DFT results

Within DFT (PBE), Y2Mn3IrSi4 in C2/m is found to have a density of 6.75 g/cm³, an energy above competing phases of 8 meV/atom, a cohesive energy of 5.30 eV/atom and a states at Fermi level of 0.53 per eV per atom.
CCl4 in I-42m was studied in r²SCAN+rVV10, where its density equals 2.09 g/cm³, its energy above competing phases equals -30 meV/atom and its cohesive energy equals 2.90 eV/atom.
the strontium iron tin oxide Sr2FeSnO6 in P21/c was studied in r²SCAN+U, where its density equals 5.96 g/cm³, its energy above competing phases equals 55 meV/atom and its states at Fermi level equals 0.14 per eV per atom.
Within DFT (r2SCAN), Cr2Se2Br in Pnma is found to have a density of 5.10 g/cm³, an energy above competing phases of 49 meV/atom and a cohesive energy of 3.51 eV/atom.
the sodium iron bismuth arsenide Na8Fe2Bi7As2 in I4/mmm was studied in DFT (r2SCAN), where its density equals 6.41 g/cm³, its energy above competing phases equals 38 meV/atom, its cohesive energy equals 2.42 eV/atom and its states at Fermi level equals 0.36 per eV per atom.
Sc2Rh in I4/mmm was studied in DFT (PBE), where its density equals 5.29 g/cm³, its cohesive energy equals 5.27 eV/atom and its states at Fermi level equals 1.04 per eV per atom.
the barium chromium manganese arsenide BaCrMn3As3 in Cmme was studied in DFT (r2SCAN), where its density equals 5.64 g/cm³, its energy above competing phases equals 31 meV/atom and its cohesive energy equals 3.69 eV/atom.
Within DFT (r2SCAN), tetragonal TcSrO3 is found to have a density of 6.27 g/cm³, an energy above competing phases of -60 meV/atom and a cohesive energy of 5.74 eV/atom.
Within DFT (r2SCAN), the scandium cobalt silicide Sc2Co3Si in P63/mmc is found to have a density of 5.90 g/cm³, an energy above competing phases of 14 meV/atom, a cohesive energy of 5.00 eV/atom and a states at Fermi level of 0.68 per eV per atom.
the Li-Ba-Ca compound Li3Ba2Ca in P63/mmc was studied in DFT (r2SCAN), where its density equals 2.29 g/cm³, its cohesive energy equals 1.79 eV/atom and its states at Fermi level equals 0.941 per eV per atom.
Within DFT (r2SCAN), the cobalt aluminum germanide CoAlGe in Pnma is found to have a density of 6.22 g/cm³, an energy above competing phases of 133 meV/atom, a cohesive energy of 4.29 eV/atom and a states at Fermi level of 0.28 per eV per atom.
the strontium aluminum silicide Sr3Al2Si4 in P-62m was studied in DFT (r2SCAN), where its density equals 3.30 g/cm³, its energy above competing phases equals 17 meV/atom, its cohesive energy equals 3.91 eV/atom and its states at Fermi level equals 0.41 per eV per atom.
Within r²SCAN+rVV10, the thallium scandium thorium fluoride TlScThF8 in Amm2 is found to have a density of 6.12 g/cm³, an energy above competing phases of 64 meV/atom and a cohesive energy of 5.74 eV/atom.
the rubidium lithium oxide RbLiO in Pnma was studied in r²SCAN+rVV10, where its density equals 3.64 g/cm³, its energy above competing phases equals 6 meV/atom and its cohesive energy equals 3.33 eV/atom.
the potassium zinc gold sulfide KZnAuS2 in Cmme was studied in r²SCAN+rVV10, where its density equals 5.16 g/cm³, its energy above competing phases equals 38 meV/atom and its cohesive energy equals 3.37 eV/atom.
Within DFT (r2SCAN), MnRhSn in P4/nmm is found to have a density of 8.41 g/cm³, a cohesive energy of 4.35 eV/atom and a states at Fermi level of 0.344 per eV per atom.
Within DFT (r2SCAN), K6C2O8 in C2 (spin-restricted) is found to have a density of 2.32 g/cm³ and a cohesive energy of 4.36 eV/atom.
Within r²SCAN+U, CaTiGeO5 in C2/c is found to have a density of 4.12 g/cm³ and an energy above competing phases of -20 meV/atom.
BaYbHf2O6 in Pmc21 was studied in DFT (PBE), where its density equals 9.03 g/cm³, its energy above competing phases equals 40 meV/atom and its cohesive energy equals 6.77 eV/atom.
Within r²SCAN+U, the manganese iron fluoride MnFeF6 in P4/mmm is found to have a density of 3.27 g/cm³, an energy above competing phases of 47 meV/atom and a states at Fermi level of 0.11 per eV per atom.
Within r²SCAN+rVV10, BOF in P63 is found to have a density of 2.64 g/cm³, an energy above competing phases of 49 meV/atom and a cohesive energy of 6.07 eV/atom.
Within r²SCAN+rVV10, MgO4 in Pna21 is found to have a density of 2.33 g/cm³ and a cohesive energy of 3.57 eV/atom.
Within DFT (r2SCAN), the lithium lanthanum phosphide LiLaP2 in P21/m is found to have a density of 4.19 g/cm³, an energy above competing phases of 1 meV/atom and a cohesive energy of 4.29 eV/atom.
CsPd2AuS4 in Cmmm was studied in r²SCAN+rVV10, where its density equals 5.14 g/cm³, its energy above competing phases equals 49 meV/atom and its cohesive energy equals 3.77 eV/atom.
CrOI in Pmmn was studied in DFT (PBE), where its density equals 4.82 g/cm³, its energy above competing phases equals 139 meV/atom and its cohesive energy equals 4.00 eV/atom.
Within r²SCAN+U, Ag3Mn4O8 in P2/m is found to have a density of 5.90 g/cm³ and an energy above competing phases of 32 meV/atom.
the strontium beryllium oxide SrBe3O4 in P-62c (spin-restricted) was studied in DFT (PBE), where its density equals 3.57 g/cm³ and its cohesive energy equals 5.91 eV/atom.
the sodium iridium germanide NaIrGe4 in I4/mcm was studied in DFT (r2SCAN), where its density equals 6.89 g/cm³, its energy above competing phases equals 77 meV/atom, its cohesive energy equals 4.08 eV/atom and its states at Fermi level equals 0.17 per eV per atom.
Within r²SCAN+rVV10, the copper palladium chloride CuPd2Cl6 in P-1 is found to have a density of 3.94 g/cm³ and a cohesive energy of 3.03 eV/atom.
Within r²SCAN+rVV10, the barium tantalum selenide BaTa2Se4 in P-6m2 is found to have a density of 7.81 g/cm³ and a cohesive energy of 5.53 eV/atom.
the actinium scandium telluride Ac3ScTe6 in R-3c was studied in r²SCAN+D4, where its density equals 7.18 g/cm³ and its energy above competing phases equals 70 meV/atom.
Within r²SCAN+U, Na3FeO4 in I-42m is found to have a density of 2.86 g/cm³.